{"compound": "Pt3B2S6", "space_group": "P6/m", "method": "r2SCAN meta-GGA", "mass density [g/cm3]": 5.13, "energy above the convex hull of competing phases [meV per atom]": 150, "cohesive energy [eV/atom]": 4.66}
{"compound": "Nd4Ti3O12", "space_group": "R-3", "system": "temperature: 300", "method": "Boltzmann equation in PET-OMat, on a structure that the potential relaxed and DFT didn't", "coherence (tunnelling) conductivity normalised to total κL at 300 K (BTE, MLIP force constants) [%]": 45.00, "4ph share of the total scattering rate of heat-carrying phonons at 300 K (phonon BTE with an ML potential) [%]": 20.0, "phonon mean free path at 50% cumulative lattice thermal conductivity at 300 K (BTE, machine-learning potential) [nm]": 1.6, "κL along a at 300 K (MLIP, BTE) [W m⁻¹ K⁻¹]": 1.90, "lattice thermal conductivity κb at 300 K from BTE calculations with an ML potential [W m⁻¹ K⁻¹]": 1.90, "c-axis κ_lat at 300 K from Boltzmann transport with a machine-learned force field [W m⁻¹ K⁻¹]": 1.33}
{"compound": "Sr3Hg3Sb4", "space_group": "P21/m", "method": "r2SCAN meta-GGA", "mass density [g/cm3]": 6.94, "energy above the convex hull of competing phases [meV per atom]": 25, "cohesive energy [eV/atom]": 2.40, "DOS(EF) [per eV per atom]": 0.05}
{"compound": "Sn3Ge5Si2O20", "space_group": "P2", "system": "(031) surface", "method": "r2SCAN meta-GGA", "E_surf [J/m²]": 1.34}